## rhombohedral graphite (carbon) (R-3m), Li(C), substituted fraction x = 1/64
r2SCAN+rVV10 results
remark: doubtful: the cell's symmetry or starting geometry may have kept it from a lower structure
substitutional energy: 6.7 eV

## tetragonal BaCaPb (101) surface (P4/nmm), film thickness 17.8 Å
HISS results
remark: doubtful: the gap is so narrow that the bands may be crossed or inverted
theoretical band gap Eg: 0.1 eV

## monoclinic Al3GaC3 (Pm)
PBEsol+D3(BJ) results
remark: doubtful: it includes the strain energy of another functional's geometry
formation energy: 0.1 eV atom⁻¹

## rhombohedral LiTbSe2 (R-3m)
PBEsol+SOC results
largest single-site spin moment (m_max): 5.695 μB
highest atom-resolved orbital moment mL in absolute value: 1.328 μB

## triclinic Ta7VC8 (P-1), neutral Va(C) (site 1 of 4), 32-site supercell, all Δμ = 0 relative to the elemental phases
r2SCAN+SOC results
remark: doubtful: it includes the strain energy of another functional's geometry
E_form: 0.7 eV

## orthorhombic Sb3AsS6 (Pmc21)
HSE06+D3(BJ) results
remark: doubtful: it includes the strain energy of another functional's geometry
formation energy: -0.3 eV atom⁻¹

## IrPTe (Pbca), (001) surface, 12.2 Å film
DFT (LDA) results
ionization potential (IP): 5.1 eV

## trigonal InSnBi (P3m1), neutral Sn(Bi), 27-site supercell, all Δμ = 0 relative to the elemental phases
DFT-HSE06 results
remark: doubtful: it includes the strain energy of another functional's geometry
E_form: 0.0 eV